Simulation summary

Compound & Space group & System & Method & Remark & Result \\
\hline
amorphous 3:1:1 indium-gallium-zinc oxide & - & O atom (neighbours Ga at 1.91 Å (which has 5 O), Zn at 1.98 Å (4 O), Zn at 2.06 Å (5 O), In at 2.08 Å (6 O); 3.38 Å from the defect) at an O vacancy (charge 0; the missing O was bonded to 2 In and 1 Zn; nearest metals In at 1.7 Å, Zn at 1.8 Å, In at 1.9 Å, In at 3.3 Å and Zn at 3.3 Å) & LAK on r2SCAN geometries & such values missed their lab check; a learned potential made the glass; it may ionize in a larger cell; includes a lasting rearrangement of the glass & C_Q (e²qQ/h) of ¹⁷O 0.90 MHz; asymmetry parameter of the nuclear quadrupole interaction 0.46 \\
zinc-blende SiGe & - & vanadium interstitial defect, an ordered alloy, net spin 2 μB at charge +1 and 1 μB at charge 0, in a metastable form at charge +1 & DD-r2SCAN & the spin is unsure & mass-weighted atomic displacement between the relaxed +1 and 0 charge states 1.62 amu^½ Å; maximum atomic displacement between charge states +1 and 0 0.08 angstrom \\
InSb & - & Cl interstitial defect ($\mathrm{Cl_{i}}$), in the growth that favours it most, with chemical potentials relative to the elements of -1.81 eV for Cl & r2SCAN+rVV10 with HSE06 band edges & an unsure finite-size correction; a lower state may be missing; not checked against measurements & energy of formation for net charge +1 with the electron chemical potential at the VBM 1.47 eV; energy of formation for net charge -1 with the electron chemical potential at the VBM 2.56 eV; defect formation energy with E$_{F}$ halfway between the VBM and CBM 1.65 eV \\
surface reaction Al(acac)Cl2(ads) → AlCl2(ads) + acac(ads) on NiAl(110) with Al/Ni termination & - & acac: acetylacetonate & harmonic transition-state theory on r2SCAN+rVV10//rev-vdW-DF2 & the same calculation in rev-vdW-DF2 missed its lab check on barriers & log₁₀ of the forward rate constant k$_{f}$ (s⁻¹) at 200 °C 5.4; log₁₀ of the forward rate constant k$_{f}$ (s⁻¹) at 300 °C 6.8; log₁₀ of the forward rate constant k$_{f}$ (s⁻¹) at 400 °C 7.8; lg(k$_{rev}$/s⁻¹) at 300 °C, site-normalised, unit coverages 10.5; log10 of the reactive sticking coefficient at 300 °C -1.4 \\
ferroelectric orthorhombic ZrO$_{2}$ & - & B on the O site ($\mathrm{B_{O}}$), on the 4a site with 4 Zr + 3 O neighbours at a mean 2.35 Å & DD-RSH-CAM & - & (1+/3+) defect level above the top of the valence band 4.67 eV; (1+/3+) defect level below the bottom of the conduction band 1.80 eV \\
gaseous CF2ICF2I⁺ & - & doublet, rearranged, cation of: tetrafluoro-1,2-diiodoethane & ωB97X-D3(BJ) & - & q$_{Hirshfeld}$ per I atom 0.40 e; q$_{Hirshfeld}$ per C atom 0.12 e; q$_{Hirshfeld}$ per F atom -0.02 e; Hirshfeld spin on each I 0.50; Hirshfeld spin on each C 0.00; Hirshfeld spin on each F 0.00 \\
an extra F atom in amorphous Ti42Si8N50 & - & mean over cells, without zero-point energy & r2SCAN & not checked against measurements; a most stable site has a host atom moved to another place, and a lower one may have been missed; for H in metallic glasses such barriers are mostly above the measured ones; a learned potential made the glass & activation barrier for diffusion 2.73 eV \\
clean Cu(111) surface & - & one impact of a neutral 25 eV F atom, incident along the normal, aimed at a point 0.1 Å from the highest Cu atom, on a line that passes 0.10 Å from Cu at the top and 1.36 Å from Cu 2.1 Å below the top, slab at 0 K, depths below the host's highest atom, negative above it & r2SCAN molecular dynamics & the pseudopotentials make the closest collision's repulsion too low; one trajectory, not a mean & E$_{kin}$ of the projectile at 0.5 fs 26.91 eV; E$_{kin}$ of the projectile at 4.3 fs 28.10 eV; E$_{kin}$ of the projectile at 8 fs 27.32 eV; E$_{kin}$ of the projectile at 12.5 fs 0.62 eV; E$_{kin}$ of the projectile at 15 fs 5.97 eV; E$_{kin}$ of the projectile at 21.7 fs 9.47 eV \\
gas-phase dissociative ionization e⁻ + Ru(EtCp)(CO)2 → Ru(EtCp)(CO) + CO⁺ + 2 e⁻ & - & - & r2SCAN-D4//ωB97X-D3(BJ) & not checked against measurements & reaction threshold energy from thermochemistry at 0 K 16.41 eV \\
alpha-Al2O3 & R-3c & Ga on Al's site next to interstitial O, charge 0, atom: Al with 7 O at 1.84 to 2.28 Å, 1.8 Å from the defect & PBEsol ΔSCF on r2SCAN geometries & such values missed their lab check, which had only other elements & Al 2p BE shift vs. pristine crystal 0.13 eV \\
bare Ir(111) & - & Sn atom (in Cl3Sn; bonded to 3 Cl, and to Ir of the surface) of reacted SnCl4 (split into Cl3Sn (on Ir) and Cl (on Ir)), coverage 0.98 per nm² & r2SCAN ΔSCF on r2SCAN+rVV10 geometries & not checked against measurements; other products may be lower & Sn 3d5/2 chemical shift from tin bonded to 4 Cl in the free SnCl$_{4}$ molecule, vacuum-referenced by adding the adsorbate-free surface's work function -4.01 eV; Sn 3d5/2 binding-energy shift excluding final-state relaxation, with the pre-adsorption surface work function added (reference: Sn bonded to 4 Cl in gas-phase SnCl$_{4}$) -1.24 eV; final-state (FS) term of the Sn 3d5/2 CLS (ref. Sn bound to 4 Cl in SnCl$_{4}$ gas, adsorbate-free surface WF added) -2.77 eV \\
gas-phase reaction Ru(chd)(CO)2 + cyclo[NHSiH2NHSiH2] → RuH(cyclo[NSiH2NHSiH2])(chd)(CO)2 & - & second reactant: a molecular model of a silazane ring of two Si; surface modeled: silicon nitride; chd: 1,3-cyclohexadiene & ωB97X-D3(BJ) & the pair has a much lower bound form, so the molecule may stay on the site instead; a structure keeps a stray imaginary mode; the path may end in a higher isomer of the product & entropy of reaction at 298 K and 1 bar -172.0 J/(mol K); ΔZPE_rxn -3.3 kJ mol⁻¹ \\
extra Ga atom in OSG (SiCOH) in which one quarter of the bridges are CH$_{2}$ & - & Fermi level at mid-gap & r2SCAN & not checked against measurements; the glass is a bond-switching model & charge state with the lowest formation energy 1 e \\
P in place of one Si atom 2.5 Å below the Si-terminated tetragonal WSi2(112) surface & - & - & r2SCAN+rVV10 on rescaled rev-vdW-DF2 geometries & the same calculation in rev-vdW-DF2 missed its lab check on pure metals & substitutional impurity formation energy (μ_P set by gaseous PH$_{3}$ minus 3/2 H$_{2}$, μ_Si by bulk solid Si) -0.06 eV; impurity segregation energy, E(this site) − E(same site type 4.4 Å deep) 0.00 eV \\
polycrystalline fluorite NiSi2 interconnect line with a 0.5 nm nonconducting liner & - & trench twice as deep as wide, 295 K, diffuse walls, grains as long as the conductor is wide & LAK + a Boltzmann-Landauer line model & not checked against measurements; some of the line model's inputs missed their lab checks; the grain boundaries' resistance may not be converged & resistance per length, 8 nm wide trench 8460 Ω/μm; resistance per length, 10 nm wide trench 4240 Ω/μm; resistance per length, 15 nm wide trench 1270 Ω/μm; resistance per length, 20 nm wide trench 563 Ω/μm; resistance per length, 50 nm wide trench 50.3 Ω/μm \\
orthorhombic HfO$_{2}$(100) film on an amorphous SiO$_{2}$ substrate & - & Si atom (bonded to 4 O at 1.58 to 1.61 Å; 5.9 Å into the amorphous SiO2 from the interface) (the lower in binding energy of 2 such) in a stack & PBEsol ΔSCF on HSE06 geometries & atoms' shifts narrowly missed their lab check; one small model of the interface; the frozen core made Si's shifts 12% too large in test molecules & Si 2p binding energy shift relative to the average inside the amorphous SiO$_{2}$ -0.17 eV; Si 2p binding-energy shift in the initial-state approximation, referenced to the mean line inside the amorphous SiO$_{2}$ layer -0.17 eV; screening contribution to the Si 2p binding energy shift relative to the average in the amorphous SiO$_{2}$ interior 0.00 eV \\
interstitial H2O (molecular or as 2 OH) in a-In-Ga-Zn-O with In:Ga:Zn = 5:1:3 & - & at a site beside a void where it rests at charge 0 as two hydroxyls, with O bonded to Zn at 2.03 Å, In at 2.22 Å, In at 2.31 Å, and O bonded to In at 2.13 Å, In at 2.16 Å, In at 2.43 Å, Fermi level at the conduction band minimum, against water vapour & HSE06 & a learned potential made the glass; not checked against measurements, and a related check on crystals missed; without dispersion; one site in one model & ΔE$_{f}$ (charge 0) -1.29 eV \\
an isolated pair of neutral Zr and Pt atoms & - & lowest electronic state found, head-on collision, by centre-of-mass energy & scalar-relativistic MP2 & not checked against measurements & distance of closest approach r$_{0}$ at E = 300 eV 0.954 angstrom \\
aluminum substituted on the zirconium site at the 180° domain wall on (010) in ferroelectric Pca2_1 ZrO$_{2}$ & - & with the tetragonal pattern kept and the polar layers in register, charge -1, defect at (0, 0, 0) of the non-polar parent's cell, one defect per 54 Å² of wall & r2SCAN+rVV10 & - & shortest Al bond length at the most stable site at the domain wall 1.83 angstrom; Q$_{B}$(Al), lowest-energy site at the wall 2.58 e; minimum Al bond length in the lower-energy domain 1.90 angstrom; q$_{Bader}$(Al) in the preferred domain 2.60 e \\
O vacancy that has trapped two H in amorphous In–Ga oxide of composition In:Ga = 1:5 & - & mean over sites, Fermi level at the conduction band minimum, against ½O2 and ½H2 & HISS & a learned potential made the glass; not checked against measurements & ΔE$_{f}$ (charge +2) 5.04 eV; ΔE$_{f}$ (charge 0) 4.34 eV \\
gaseous GaFCl2 & - & name: dichlorofluorogallium & r2SCAN-D4//ωB97X-D3(BJ) & this method's mean absolute error is over its lab check's limit & IP_vert 11.73 eV \\
aqueous-phase conversion of [Ga(H$_{2}$O)$_{6}$]³⁺ to [Ga(C$_{4}$H$_{5}$NO$_{4}$)(H$_{2}$O)$_{3}$]⁺ by uptake of C$_{4}$H$_{5}$NO$_{4}$²⁻ and loss of 3 H$_{2}$O & - & ligand, in any protonation state: iminodiacetate & ωB97M-V/C-PCM//B3LYP-D4 with no outer waters & the same calculation in ωB97M-V/SMD missed its lab check & log K for binding at 25 °C 49.0 \\
wurtzite AlN & P63mc & Hf on Al's site next to O on N's site, in its lowest form at each charge & HSE06 & not checked against measurements & lowest principal elastic dipole moment at charge -1 and E$_{F}$ = E$_{v}$ (positive sign: defect expands the lattice) 9.5 eV; P$_{2}$ (principal elastic dipole components ordered P$_{1}$ ≤ P$_{2}$ ≤ P$_{3}$, positive = expansive), q = -1, E$_{F}$ = E$_{VBM}$ 21.7 eV; maximum principal elastic dipole, charge -1, E$_{F}$ − E$_{VBM}$ = 0 (positive for expansion) 21.7 eV \\
the gas-phase protolysis Pt(CH2CHCH2)2 + CH3OH → Pt(CH2CHCH2)(CH3O) + CH3CHCH2 & - & - & PBE0-D3(BJ)//ωB97X-D3(BJ) & the same calculation in ωB97M-V missed its lab check on activation energies; the saddle lies below the separated products & enthalpy barrier at 298 K with respect to the free reactants on the singlet potential energy surface 52.3 kJ mol⁻¹ \\